First-principles data

Formula; Symmetry; Theory; Mixing energy relative to Ga5AlP6 and Ga5SbP6 in the Cm structure [meV/atom]
AlGa10P12Sb; P1, no. 1; DFT (PBEsol); 12.42